Computed values

formula	space group	case	functional	work function [eV]
MgScNiCu	F-43m	(110) surface, 8.8 Å film	HSEsol	3.63